First-principles data

We ran PBEsol on a two-dimensional crystal of Sn₂GeBi₃Sb₃Se₁₂ and found that its density of states within about 0.4 eV of the Fermi level is 0.163 states/eV per atom.
When a neutral Ga antisite on the Se site (site 1 of 2) in γ-GaSe (under +2% of biaxial strain in the (0001) plane, 28-atom cell, Se-rich) is calculated with revPBE+D3(BJ) (remark: doubtful: it includes the strain energy of another functional's geometry), the formation energy is 4.05 eV.
We ran PBEsol on the (110) facet of copper indium telluride (CuInTe₂) (I4̄2d) (4.4 Å film) and found that its mean distance to the nearest neighbour is 2.579 Å, its distance between the film's outermost nuclei is 2.819 Å and its shortest distance between two atoms is 2.505 Å.
When the (10-10) surface of wurtzite AlN (P63mc) (8.1 Å film) is calculated with PBE, the mean distance to the nearest neighbour is 1.832 Å, the distance between the film's outermost nuclei is 6.231 Å and the shortest distance between two atoms is 1.775 Å.
When copper oxide (CuO) (P4₂/mmc) is calculated with PBE, the lattice constant a is 2.945 Å, the lattice constant c is 5.159 Å, the density is 5.902 g/cm³, the mean distance to the nearest neighbour is 1.958 Å and the shortest distance between two atoms is 1.958 Å. Experimentally, CuO (C2/c) has a density of 6.569 g/cm³ (298 K).
When C replacing N (next to 6 Sc) in yttrium scandium nitride (YSc₄N₅) (C2/m) (1 in 15) is calculated with PBE, the lattice constant a is 10.79 Å, the lattice constant b is 3.256 Å, the lattice constant c is 7.999 Å, the mean distance from the doped site to its 6 nearest neighbours is 2.303 Å and the change in volume per atom is 0.735 %.
When Hf₂CoAuSn₂ intermetallic (R3m) is calculated with LDA, the electron effective mass is 1.05 electron masses.
When AlGa2B3N3As3 (P-62m) is calculated with r²SCAN+rVV10, the electron effective mass is 0.28 electron masses.
We ran GFN1-xTB (tight binding) on ordered Al₀.₅Ga₀.₅P₀.₂₅As₀.₅Sb₀.₂₅ (Cm) and found that its shear modulus (Hill average) is 28.05 GPa, its Young's modulus (Hill average) is 73.36 GPa, its highest zone-centre vibration of the computed cell is 376.3 cm⁻¹ and its energy of mixing from Ga4PAs2Sb and Al4PAs2Sb in the Cm structure is -30.62 meV/atom.
We ran PBE+D3(BJ) on a two-dimensional crystal of 2H-SnS₂ (P3̄m1) (5 layers) and found that its calculated band gap is 1.39 eV. As measured, SnS2 (P-3m1) has a band gap of 2.27 eV (monolayer).
We ran HSE06 on Fe replacing Al in ordered In₀.₅Al₀.₂₅Ga₀.₂₅S₀.₂₅Se₀.₇₅ (P3m1) (1 in 4) (remark: doubtful: the moment doesn't fit the electron count, so bands are partly filled on this k-mesh) and found that its net spin moment of the cell is 3.5 μB and its largest spin moment on one atom is 3.339 μB.
We ran PBE on a (111)-oriented slab of LiZn intermetallic (about 11 Å thick) and found that its density of states within about 0.2 eV of the Fermi level is 0.371 states/eV per atom.
When the (001) facet of NiCu₄ intermetallic (C2/m) (10.9 Å film) is calculated with r²SCAN+rVV10, the calculated band gap is 0.00 eV. In experiments on bulk Cu0.8Ni0.2 (alloy), the band gap is 0 eV (metallic, no gap).
When a neutral vacant S site in ScAlCS (Pmm2) (32-atom cell) is calculated with PBE, the calculated widest gap near the Fermi level is 0.466 eV and the calculated gap between filled and empty levels is 0.048 eV.
We ran PBE on calcium manganese silicide (CaMnSi) (P4/nmm) and found that its magnetic moment is 0.66 μB per atom.
When Mg2SnP2 (P-4m2) is calculated with BLYP, the density of states within about 0.4 eV of the Fermi level is 0.417 states/eV per atom and the highest zone-centre vibration of the computed cell is 244.4 cm⁻¹.